crystal & space group & system & theory & total spin moment per cell [μ_B] & largest single-site spin moment (m_max) [μ_B] \\
\hline
LiNbO3-type ZnGeO3 & R3c & Mn substituting for Zn, 1 in 8 & WC & 4.999 & 4.495 \\
Ag3PS4 & Pmn21 & Se substituting for Ag (site 1 of 2), 1 in 12 & PBEsol & 1 & 0.226 \\